Computed values

Formula; Case; Functional; Remark; Result
clean (100)-oriented TiN surface; "reaction MoO2Cl2 → MoO2Cl* + Cl* at a full inhibitor layer of 2,2,6,6-tetramethyl-3,5-heptanedione (enol) (bound by Hthd → C11H19O2* + ½ H2; 1.7 per nm²), 1.78 nm² cell, gas at 10 Pa"; transition-state theory on r²SCAN+rVV10; "not checked against measurements; from a constrained structure, not a true saddle; its electronic state is in doubt; the rate leaves out the wait in a deeper state, so may be far too fast; the top may be a constrained point on the way into the layer; with estimated vibrations"; "log10 kr (reverse reaction, kr in s⁻¹) at 400 °C -8.4; lg of the reactive collision probability at the surface at 400 °C 0.0"
amorphous HfO2 surface with an OH density of 6.7 nm⁻²; "reaction O-H* + GaMe3 → O-GaMe2* + CH4 (GaMe3 = trimethylgallium) at a full inhibitor layer of (dimethylamino)trimethylsilane (bound by SiMe3(NMe2) + H* → SiC3H9* + C2H7N; 2.5 per nm²), 1.19 nm² cell, gas at 10 Pa"; transition-state theory on HSE06-D3(BJ)//r²SCAN+rVV10; "not checked against measurements; one patch of a glass that a learned potential made; with estimated vibrations"; "log10 of the net rate per site in s⁻¹ at 150 °C, for this reaction in the absence of competing ones -1.0; log10 of the net rate per site in s⁻¹ at 250 °C, for this reaction in the absence of competing ones -1.4; log10 of the net rate per site in s⁻¹ at 350 °C, for this reaction in the absence of competing ones -1.7"
bare Ru(10-10) surface; "reaction HfCl4 → HfCl3* + Cl* at a full inhibitor layer of (dimethylamino)trimethylsilane (bound by SiMe3(NMe2) → SiC5H14N* + ½ H2; 2.2 per nm²), 0.92 nm² cell, gas at 10 Pa"; transition-state theory on optB88-vdW//r²SCAN+rVV10; "not checked against measurements; from a constrained structure, not a true saddle; its electronic state is in doubt; r2SCAN+rVV10's magnetism here may be an artefact; the rate leaves out the wait in a deeper state, so may be far too fast; the top may be a constrained point on the way into the layer; with estimated vibrations"; log10 of the rate constant from the adsorbed state in s⁻¹ at 250 °C 8.8
bare W(110) surface; "reaction [C6H5N]H* + HfCl4 → [C6H5N]HfCl3* + HCl at a full inhibitor layer of aniline (bound by aniline → C6H6N* + ½ H2; 2.7 per nm²), less one molecule per cell,, 1.48 nm² cell"; r²SCAN+rVV10; "not checked against measurements; from a constrained structure, not a true saddle"; "transition-state energy relative to the separated reactants -1.46 eV; transition-state energy relative to the adsorbed state 1.22 eV"